Computed values

## stannite Cu2GeHgS4 (#121), Pd_Cu, 1 in 8
r2SCAN results
energy of substitution: 1.05 eV

## hcp Fe, Ag_Fe, 1 in 36
r2SCAN results
energy of substitution: -16.22 eV

## BaC2 (#15), Y_Ba, 1 in 8
r2SCAN results
energy of substitution: -0.39 eV

## (010) CuPdSr3 surface (#11), 8.3 Å film
HSE06 results
calculated electronic band gap: 0.00 eV

## CrV4 (#166)
PBEsol results
frequency of the lowest Γ-point optical mode (negative values denote imaginary frequencies): 221.4 1/cm

## AgZr2 (#139), Pb_Ag, 1 in 9
r2SCAN results
a-axis lattice constant: 3.301 angstrom
cell length c: 11.92 angstrom
avg. dopant–NN distance (12 neighbors): 3.183 angstrom
relative variation of the volume per atom: 1.603 %

## Mg2ZrTi (P4mm), (110) surface, 6.3 Å film
r2SCAN results
mean nearest-neighbour distance: 2.898 angstrom
extent of the slab's atomic coordinates along the surface normal: 4.431 angstrom
smallest interatomic separation: 2.651 angstrom

## (110) AsCoNi surface (#216), 7.6 Å film
PBEsol results
surface energy per unit area: 1.62 J/m²

## Ag5PdSn2 (#156), Sn_i^0, 32-atom cell
r2SCAN results
remark: doubtful: the cell, or its vacuum, may be too small for this result
near-Fermi-level density of states (DOS, window half-width ≈ 0.4 eV): 0.312 states/eV per atom

## BiTe2Y3 (#12)
PBEsol results
Debye temperature Θ_D from the average sound velocity: 225.4 K

## (110) CuNi5 surface (#123), 3.5 Å film
PBEsol+DMFT results
long-time d-shell moment in the paramagnet (maximum over sites): 0.607 μB
highest instantaneous on-site magnetic moment of the d electrons: 1.035 μB
mass enhancement factor: 4.367

## YRh4Si2 (P42/mnm), In substituting for Si, 1 in 8
PBEsol results
near-Fermi-level density of states (DOS, window half-width ≈ 0.4 eV): 0.662 states/eV per atom